- Zn0.875Ru0.125O (P63mc, No. 186), random alloy: DFT-r2SCAN average magnitude of the local Ru spin moment (atomic spheres) 1.81 μB
- Mg0.25Mn0.75Se (P63mc, No. 186), random alloy: r2SCAN+rVV10 average magnitude of the local Mn spin moment (atomic spheres) 4.26 μB
- Ir0.5Ti0.5O2 (P42/mnm), random alloy: DFT-r2SCAN average magnitude of the local Ir spin moment (atomic spheres) 0.14 μB
- Mg0.75Cu0.25O (Fm-3m), random alloy: DFT-r2SCAN average magnitude of the local O spin moment (atomic spheres) 0.05 μB
- Zn0.875Ni0.125O (P63mc, No. 186), random alloy: DFT-r2SCAN average magnitude of the local Ni spin moment (atomic spheres) 1.59 μB
- SrRuAsO6 (P-31m), random alloy: DFT-r2SCAN average magnitude of the local O spin moment (atomic spheres) 0.05 μB